Calculated properties

MgFeF6 in R-3, +0.8% biaxial strain in the (0001) plane | PBEsol | largest spin moment on one atom: 3.164 μB
In₂CO in P4̄m2 | HSE06 (remark: doubtful) | calculated band gap: 0.39 eV
LaSbAs in P6̄m2 | PBEsol | calculated band gap: 0.00 eV
rhombohedral Bi2Se3 in R-3m, -4.5% uniaxial strain along [0001] | MVS | calculated smallest direct gap: 0.741 eV; vs experimental value: unstrained Bi2Se3 (tetradymite type, R-3m): band gap = 0.28 eV
TiAgAl6 in P4/mmm | EAM (force field) (remark: doubtful: the cell is unstable against strain in DFT) | elastic constant C44: 28.83 GPa | Poisson's ratio (Hill average): 0.358
Pt₅Ag in Cmmm | MACE-MPA-0 (machine-learned potential) | lowest optical phonon at the zone centre (negative if imaginary): 83.01 cm⁻¹
BaPt₂Cu₃ in P6/mmm | PBEsol | elastic constant C33: 234.1 GPa | elastic constant C44: 60.41 GPa | Drude plasma energy (mean over directions): 4.577 eV | Drude plasma energy (in the basal plane): 4.131 eV | Drude plasma energy (along c): 5.359 eV | resistivity times mean free path, ρλ (mean over directions): 17.04 10⁻¹⁶ Ω m²
LiZrIrPb in F4̄3m | HSE06 | calculated band gap: 2.01 eV